gas-phase reaction SiCl(NH2)3 → SiCl(NH2)2 + NH2
functional: a collision-limit estimate on ωB97M-V//PBE0-D3(BJ)
remark: not checked against measurements
upper limit of log10 k∞ (k∞ in s⁻¹) at 200 °C: -33.3
upper limit of log10 k∞ (k∞ in s⁻¹) at 300 °C: -24.2
upper limit of log10 k∞ (k∞ in s⁻¹) at 400 °C: -17.8